First-principles data

ordered Sn0.5Ge0.5S (Pmn21, no. 31)
functional: G0W0 with the Wannier-Mott model (from r2SCAN)
remark: estimated for the indirect exciton, with the direct one at 1.69 eV, and with the binding by the Wannier-Mott model
computed optical gap E_opt from G_0W_0 plus the Bethe-Salpeter equation: 1.30 eV

Al3BeAs3S (Pmn21, no. 31)
functional: HSEsol
computed band gap: 2.5 eV